Simulation summary

At the r2SCAN+rVV10 level, the Nb-Rh-Bi compound Nb3Rh2Bi2 (space group P4/mmm) shows a mass density of 10.09 g/cc, an energy of cohesion of 5.40 eV/atom and an electronic DOS g(EF) of 0.632 per eV per atom. According to r2SCAN+rVV10, Sc2NCl2 (space group R-3m) has a mass density of 3.41 g/cc, a decomposition energy (negative if stable) of -43 meV per atom, an energy of cohesion of 5.49 eV/atom and an electronic DOS g(EF) of 0.28 per eV per atom. At the r2SCAN+rVV10 level, Na3Ca2BiO6 (space group Fddd) shows a mass density of 4.77 g/cc, a decomposition energy (negative if stable) of -30 meV per atom and an energy of cohesion of 4.46 eV/atom. According to r²SCAN, TlCaI3 (thallium calcium iodide) (space group C2/m) has a mass density of 4.58 g/cc, a decomposition energy (negative if stable) of 28 meV per atom and an energy of cohesion of 2.98 eV/atom. At the r²SCAN level, Ca2CuNiN2 (calcium copper nickel nitride) (space group Pmmm) shows a mass density of 4.29 g/cc, a decomposition energy (negative if stable) of 2 meV per atom, an energy of cohesion of 4.42 eV/atom and an electronic DOS g(EF) of 0.22 per eV per atom. According to r²SCAN, InHf2TaO8 (indium hafnium tantalum oxide) (space group C2/c) has a mass density of 8.86 g/cc, a decomposition energy (negative if stable) of 34 meV per atom and an energy of cohesion of 7.00 eV/atom. At the BEEF-vdW level, IrPd2Zn3 (space group Cmmm) shows a mass density of 11.48 g/cc and an electronic DOS g(EF) of 0.20 per eV per atom. At the r2SCAN+rVV10 level, Na3ScBr6 (sodium scandium bromide) (space group R-3) shows a mass density of 3.46 g/cc, a decomposition energy (negative if stable) of 27 meV per atom and an energy of cohesion of 3.48 eV/atom. According to r2SCAN+rVV10, KNi2Ge2 (potassium nickel germanide) (space group I4/mmm) has a mass density of 5.11 g/cc, an energy of cohesion of 3.93 eV/atom and an electronic DOS g(EF) of 0.533 per eV per atom. According to r2SCAN+rVV10, orthorhombic perovskite cesium strontium chloride has a mass density of 3.13 g/cc, a decomposition energy (negative if stable) of 18 meV per atom and an energy of cohesion of 4.03 eV/atom. According to r²SCAN, the Ni-Ru-Zn-Ga compound Ni2RuZnGa2 (space group Pmma) has a mass density of 9.44 g/cc, a decomposition energy (negative if stable) of 16 meV per atom, an energy of cohesion of 4.14 eV/atom and an electronic DOS g(EF) of 0.35 per eV per atom. According to r2SCAN+rVV10, PbZn2TiO6 (lead zinc titanium oxide) (space group R3) has a mass density of 7.20 g/cc and an energy of cohesion of 4.81 eV/atom. In experiments on HfN (Fm-3m), the density is 13.8 g/cm³. In experiments on HfN (cubic, Fm-3m), the cohesive energy is 7.57 eV per atom (atomization energy from thermochemical data at 298 K). According to r²SCAN, B1 hafnium nitride (nonmagnetic calculation) has a mass density of 13.80 g/cc, an energy of cohesion of 7.45 eV/atom and an electronic DOS g(EF) of 0.30 per eV per atom. According to r²SCAN, NpAl2Si (space group P4/mmm) has a mass density of 7.30 g/cc, an energy of cohesion of 4.40 eV/atom and an electronic DOS g(EF) of 0.786 per eV per atom. According to r²SCAN, the Ca-Y-Ni compound CaYNi4 (space group F-43m) has a mass density of 6.71 g/cc, an energy of cohesion of 4.38 eV/atom and an electronic DOS g(EF) of 0.959 per eV per atom. According to r²SCAN, LiBiO3 (space group C2/m) has a mass density of 6.83 g/cc, a decomposition energy (negative if stable) of 28 meV per atom and an energy of cohesion of 3.79 eV/atom.